First-principles data

Task: estimate the HSE06 result for rhombohedral ZrIBr (R3m, no. 160).
Answer: calculated energy gap 1.1 eV

Task: estimate the HSE06 result for orthorhombic Bi2SiO5 (Cmc21, no. 36).
Answer: calculated energy gap 4.0 eV

Q: What does r²SCAN+U give for trigonal Li2Mn3GeO6 (P-31m, no. 162)?
A: The calculated energy gap is 1.1 eV.

Task: estimate the an optimally tuned hybrid result for tetragonal Li8TiP4 (P42mc, no. 105).
Answer: calculated energy gap 1.9 eV